| Compound | Symmetry | System | Functional | Result |
|---|---|---|---|---|
| Ti3MoSi8 | C222 | -1% biaxial strain in the (001) plane | GGA-PBEsol | distance from silicon to the furthest atom in its first coordination sphere 3.178 angstrom; ε_zz (z normal to the (001) plane) 0.367 % |
| Pt7PdGeSi7 | Pm | +3% biaxial strain in the (001) plane | GGA-PBEsol | distance from silicon to the furthest atom in its first coordination sphere 2.993 angstrom; ε_zz (z normal to the (001) plane) -2.906 % |
| silicon(IV) selenide | C2 | +1% biaxial strain in the (001) plane | GGA-PBEsol | distance from silicon to the furthest atom in its first coordination sphere 2.330 angstrom; ε_zz (z normal to the (001) plane) -0.444 % |
| Zr2TiSiO8 | Cmmm | -3% uniaxial strain along [100] | GGA-PBE | distance from silicon to the furthest atom in its first coordination sphere 1.876 angstrom; average strain perpendicular to the loading direction 0.700 % |